Crystal  Space group  Functional  Magnitude of the Co spin magnetic moment with spin-orbit coupling [Bohr magnetons]
tetragonal CoPt5Sb (cobalt platinum antimonide)  No. 123  r2SCAN  2.36